First-principles data

Cd4HgS4Se (R3m) / N12 / hole mass (harmonic mean over directions): 0.275 m_e
rhombohedral W3TeO12 (R-3, no. 148) / GGA-PBEsol / hole mass (harmonic mean over directions): 4.857 m_e / median energy of the optical transitions: 4.244 eV / energy of mixing from TeO3 and WO3 in the R-3c structure: 3.115 meV/atom
monoclinic ordered MoSSe0.5Te0.5 (Pm, no. 6), atomically thin sheet, 2 ML / r²SCAN+D3(BJ) / hole mass (harmonic mean over directions): 3.160 m_e
monoclinic Ga6Al4AsN3P6 (C2, no. 5) / GGA-PBEsol / hole mass (harmonic mean over directions): 0.268 m_e / energy of mixing from Ga3Al2N2P3 and Ga3Al2As2P3 in the I-4m2 structure: 2.374 meV/atom
orthorhombic SrPb2F6 (Immm, no. 71) / r²SCAN (remark: doubtful) / hole mass (harmonic mean over directions): 3.293 m_e
tetragonal In2NbVO8 (I-4, no. 82) / SCAN / hole mass (harmonic mean over directions): 1.897 m_e
monoclinic Cs4RhO4 (C2/m, no. 12) / mBEEF (remark: doubtful) / hole mass (harmonic mean over directions): 3.005 m_e
monoclinic NaHClBr (Cm, no. 8) / TASK / hole mass (harmonic mean over directions): 2.232 m_e
hexagonal BiTeCl (P63mc, no. 186), atomically thin sheet, 2 ML / rev-vdW-DF2 / hole mass (harmonic mean over directions): 1.488 m_e
tetragonal PH4Br (P4/nmm, no. 129) / GLLB-SC / hole mass (harmonic mean over directions): 2.679 m_e
orthorhombic GaAlS3 (Cmc21, no. 36), atomically thin sheet, 1L / LDA / hole mass (harmonic mean over directions): 3.221 m_e
orthorhombic ordered In0.5Ga0.5Se (Imm2, no. 44) / rev-vdW-DF2 / hole mass (harmonic mean over directions): 0.109 m_e
monoclinic Cs4IrS4 (C2/m, no. 12) / r²SCAN (remark: not the ground state; doubtful: the gap is so narrow that the bands may be inverted) / hole mass (harmonic mean over directions): 2.649 m_e
tetragonal ordered Rb0.8K0.2I (I4/mmm, no. 139) / r²SCAN / hole mass (harmonic mean over directions): 1.284 m_e
rhombohedral Mg8N4HF3 (R-3m, no. 166) / r²SCAN / hole mass (harmonic mean over directions): 0.900 m_e / median energy of the optical transitions: 8.112 eV
TlCuBiCl6 (C2) / GAM / hole mass (harmonic mean over directions): 1.666 m_e / largest spin moment on one atom: 0.454 μB
Sn2SiGe3Se12 (P1) / PBEsol+D3(BJ) (remark: doubtful) / hole mass (harmonic mean over directions): 1.116 m_e
CdZn3SeTe3 (Cm) / GGA-PBEsol / hole mass (harmonic mean over directions): 0.177 m_e
monoclinic Sr2YAgSe4 (P2/m, no. 10) / r²SCAN / hole mass (harmonic mean over directions): 0.532 m_e / shear modulus (Hill average): 25.75 GPa / Young's modulus (Hill average): 66.61 GPa / Poisson's ratio (Hill average): 0.293 / longitudinal speed of sound in a polycrystal: 4.106 km/s / transverse speed of sound in a polycrystal: 2.221 km/s
rhombohedral GaAl2B2As5 (R3m, no. 160) / r²SCAN / hole mass (harmonic mean over directions): 0.225 m_e
monoclinic InGaSe3 (Cc, no. 9) / LDA / hole mass (harmonic mean over directions): 0.263 m_e
monoclinic AsSeCl (C2/m, no. 12) / PBEsol+D3 / hole mass (harmonic mean over directions): 0.584 m_e / shear modulus (Hill average): 14.05 GPa / Young's modulus (Hill average): 36.81 GPa / Poisson's ratio (Hill average): 0.309
CaBiSbO4 (C2/m) / mBJ / hole mass (harmonic mean over directions): 2.574 m_e
tetragonal Pb4MgS5 (I4, no. 79) / GGA-PBEsol / hole mass (harmonic mean over directions): 0.273 m_e
monoclinic CsHgBrICl (P21/m, no. 11) / GGA-PBEsol / hole mass (harmonic mean over directions): 1.173 m_e / shear modulus (Hill average): 2.42 GPa / Young's modulus (Hill average): 6.39 GPa / highest zone-centre vibration of the computed cell: 233.5 cm⁻¹ / Poisson's ratio (Hill average): 0.319 / longitudinal speed of sound in a polycrystal: 1.415 km/s
monoclinic HfTeSe4 (C2/m, no. 12), atomically thin sheet, 3 ML / TASK / hole mass (harmonic mean over directions): 0.232 m_e
monoclinic CuSnSbSe3 (P21/m, no. 11) / r²SCAN / hole mass (harmonic mean over directions): 0.256 m_e
orthorhombic ordered AgTe0.5SSe0.5 (Cmc21, no. 36) / optB88-vdW / hole mass (harmonic mean over directions): 1.098 m_e
orthorhombic RbAg2Cl3 (Immm, no. 71) / r²SCAN+D3(BJ) / hole mass (harmonic mean over directions): 1.072 m_e
rhombohedral ordered SrZn0.25Hg0.75O2 (R-3m, no. 166) / LDA / hole mass (harmonic mean over directions): 1.223 m_e
K2MnH6 (Fm-3m) / r²SCAN+rVV10 (remark: doubtful) / hole mass (harmonic mean over directions): 2.901 m_e
monoclinic Ge2BiSb3Te8 (Pm, no. 6) / r²SCAN+rVV10 / hole mass (harmonic mean over directions): 0.101 m_e / energy of mixing from GeBi2Te4 and GeSb2Te4 in the R-3m structure: 0.471 meV/atom